Simulation summary

Ru on the Mo site at the (112)[11̄0] symmetric tilt grain boundary in C11b MoSi₂ (on the Mo site under the strongest compression, 1 solute/0.82 nm²) was studied in DFT (r2SCAN) (remark: not checked against measurements), where its segregation energy from a substitutional site in bulk MoSi2 (negative if bound) equals -0.44 eV.